Simulation summary

compound  method  remark  result
In<sub>0.6875</sub>Ga<sub>0.3125</sub>As/GaAs<sub>0.5</sub>Sb<sub>0.5</sub> heterostructure, pseudomorphic on InAs<sub>0.25</sub>P<sub>0.75</sub>(001)  HSE06 + spin-orbit coupling  -  conduction band offset E<sub>c</sub>(GaAs<sub>0.5</sub>Sb<sub>0.5</sub>) − E<sub>c</sub>(In<sub>0.6875</sub>Ga<sub>0.3125</sub>As) 0.466 eV; calculated E<sub>g</sub>(GaAs<sub>0.5</sub>Sb<sub>0.5</sub>) 0.580 eV
Zn<sub>0.0625</sub>Mg<sub>0.9375</sub>S/In<sub>0.4375</sub>Al<sub>0.5625</sub>P heterostructure, pseudomorphic on Ge(110)  HSE06 + spin-orbit coupling  this method failed a lab check: barrier for electrons  conduction band offset E<sub>c</sub>(In<sub>0.4375</sub>Al<sub>0.5625</sub>P) − E<sub>c</sub>(Zn<sub>0.0625</sub>Mg<sub>0.9375</sub>S) -0.271 eV
In0.375Al0.625N/In0.1875Ga0.8125N on GaN(0001)  HSE06 + spin-orbit coupling  the electron barrier from the first layer into the second missed its lab check  conduction band offset E<sub>c</sub>(In<sub>0.1875</sub>Ga<sub>0.8125</sub>N) − E<sub>c</sub>(In<sub>0.375</sub>Al<sub>0.625</sub>N) -0.071 eV
AlAs0.75Sb0.25/AlAs0.375Sb0.625 on InP(001)  HSE06 + spin-orbit coupling  -  conduction band offset E<sub>c</sub>(AlAs<sub>0.375</sub>Sb<sub>0.625</sub>) − E<sub>c</sub>(AlAs<sub>0.75</sub>Sb<sub>0.25</sub>) 0.158 eV
In0.5625Al0.4375P/Zn0.5Cd0.5S on Ge(110)  HSE06 + spin-orbit coupling  this method failed a lab check: barrier for electrons  conduction band offset E<sub>c</sub>(Zn<sub>0.5</sub>Cd<sub>0.5</sub>S) − E<sub>c</sub>(In<sub>0.5625</sub>Al<sub>0.4375</sub>P) -0.532 eV
In<sub>0.5625</sub>Al<sub>0.4375</sub>P/AlAs<sub>0.8125</sub>P<sub>0.1875</sub> heterostructure, pseudomorphic on In<sub>0.5625</sub>Al<sub>0.4375</sub>P(001)  HSE06 + spin-orbit coupling  -  conduction band offset E<sub>c</sub>(AlAs<sub>0.8125</sub>P<sub>0.1875</sub>) − E<sub>c</sub>(In<sub>0.5625</sub>Al<sub>0.4375</sub>P) -0.250 eV
GaAs/In<sub>0.4375</sub>Al<sub>0.5625</sub>P heterostructure, pseudomorphic on GaAs(001)  HSE06 + spin-orbit coupling  -  conduction band offset E<sub>c</sub>(In<sub>0.4375</sub>Al<sub>0.5625</sub>P) − E<sub>c</sub>(GaAs) 0.150 eV
In<sub>0.1875</sub>Ga<sub>0.8125</sub>N/In<sub>0.25</sub>Al<sub>0.75</sub>N heterostructure, pseudomorphic on GaN(10−10)  HSE06 + spin-orbit coupling  the electron barrier from the first layer into the second missed its lab check  conduction band offset E<sub>c</sub>(In<sub>0.25</sub>Al<sub>0.75</sub>N) − E<sub>c</sub>(In<sub>0.1875</sub>Ga<sub>0.8125</sub>N) 0.443 eV